compound & case & functional & remark & barrier for the back reaction of the adsorbed products [eV] \\
\hline
hydroxylated hexagonal La2O3(0001), with 10.0 OH per nm² & reaction O-H* + InMe3 → O-InMe2* + CH4 (first ligand exchange), 1.20 nm² cell & ωB97M-V//r²SCAN+rVV10 & r2SCAN+rVV10 missed its lab check on barriers; other bonds change too & 1.34 \\